r²SCAN gives In3As2Sb [#1] a volume of 30.7 Å³ per atom. revPBE predicts that Zn2SbI [#187] (keeping the Zn2AsI lattice) has a computed band gap of 0.00 eV. GW (G0W0@PBEsol) gives zinc monoselenide (ZnSe) a computed band gap of 2.28 eV. In the lab, ZnSe (F-43m) shows a band gap of 2.7 eV (zincblende, 298 K). PBE0 predicts that ScAlN2 [#156] (under an applied pressure of 15 GPa) has a computed band gap of 3.73 eV. PBE predicts that ZrTaCoSi2 [I-4m2] has a formation energy of -0.45 eV per atom. PW91 gives D022 TiAl3 [I4/mmm] a volume of 16.0 Å³ per atom. r²SCAN gives Hf2Ti3N5 [#71] (+0.8% isotropic strain within the (001) plane) a lattice constant a of 3.114 Å, a lattice constant b of 4.407 Å, a lattice constant c of 15.33 Å, a density of 9.005 g/cm³, a mean distance to the nearest neighbour of 2.158 Å and a shortest distance from Hf to its first shell of neighbours of 2.179 Å. PBEsol gives Ca2SO [#123] a lowest optical phonon at the zone centre (negative if imaginary) of -157.7 cm⁻¹. r²SCAN predicts that lithium metaaluminate (LiAlO2) [#156] has a computed smallest direct gap of 2.756 eV. PBEsol gives HfSn3O8 [#121] a formation energy of -2.14 eV per atom. PET-OMAD-S (machine-learned potential) predicts that ScNbCS [#160] has an elastic constant C44 of 111.5 GPa, a Poisson's ratio (Hill average) of 0.246, a longitudinal speed of sound in a polycrystal of 7.247 km/s, a transverse speed of sound in a polycrystal of 4.207 km/s and an elastic Debye temperature of 578.5 K. rev-vdW-DF2 predicts that TiSiC2 [#156] has a hole mass (harmonic mean over directions) of 0.601 m_e.